{"compound": "an N vacancy near the interface of Si3N4 on the polar faces of Al0.25Ga0.75N", "system": "5.3 Å into the amorphous Si3N4 from interface 2, the N face, (000-1), of Al0.25Ga0.75N against Si3N4, at a site bonded to 3 Si", "method": "TASK", "remark": "one site in one model; includes a wider rearrangement of the stack; the same calculation in HSE06 missed its lab check", "ε(+1/-1) − E_VBM, Al0.25Ga0.75N [eV]": 3.29}